Calculated properties

crystal	space group	theory	formation energy from the elements [eV per atom]
Rh<sub>15</sub>Te<sub>16</sub>	P2/m	r2SCAN	-0.4
Sr<sub>2</sub>V<sub>3</sub>O<sub>9</sub>	Cc	r2SCAN+U	-2.8